First-principles data

CH3CH2I adsorbed on Ru(0001) precovered with 2.9 tmm per nm², 1.02 nm² cell, tmm: trimethylenemethane | RPBE//rev-vdW-DF2 (remark: the same calculation in rev-vdW-DF2 missed its lab check on clean surfaces; it binds differently on the clean surface) | change in adsorption energy from the clean surface (positive if weaker) 0.58 eV